Computed values

Q: What does LAK on r2SCAN geometries give for an O atom (bonded to 1 Ga and 2 Zn at 1.84 to 2.09 Å) in a-InGaZnO4 at a low density of 5.24 g/cm³ (defect-free, melt-quenched sample 1) (remark: such values missed their lab check; a learned potential made the glass)?
A: The NQCC C_Q for ¹⁷O is 3.60 MHz.